DFT results

| Crystal | Symmetry | Case | Theory | Remark | Result |
|---|---|---|---|---|---|
| SrAg2Se2 | P-3m1, #164 | - | LDA | - | volume 22.8 Å^3/atom |
| BeAg2TiSe4 | I-42m, #121 | on the lattice of BeAg2TiS4 | PBEsol+U | - | calculated smallest valence-to-conduction band gap at the same k-point 1.159 eV |
| In3AlP2Sb2 | P3m1 | - | MACE-MPA-0 (machine-learned potential) | - | volume 29.2 Å^3/atom |
| BaRh2As | R-3m, #166 | - | MACE-MPA-0 (machine-learned potential) | - | Voigt–Reuss–Hill shear modulus 30.74 GPa; isotropic Young's modulus in the Voigt–Reuss–Hill (VRH) scheme 81.37 GPa; C11 165.2 GPa; C12 88.32 GPa; C13 38.99 GPa; C33 87.94 GPa |
| TiV | P2_1/m, #11 | - | PET-OMat-S (machine-learned potential) | - | incompressibility 126 GPa |
| CdSe | R-3m | - | r²SCAN+rVV10 | without LO-TO splitting | highest Γ-point phonon frequency 209 cm-1 |
| HfNb2N | P4/nmm, #129 | - | r²SCAN+SOC | doubtful: the average over energy may be far from the value at the Fermi level itself, and can even change the other way | electronic density of states near the Fermi level (within about 0.2 eV) 0.758 states/eV per atom |
| Ge3C | R-3m, #166 | +2.4% biaxial strain in the (0001) plane | MACE-MPA-0 (machine-learned potential) | - | volume 17.9 Å^3/atom |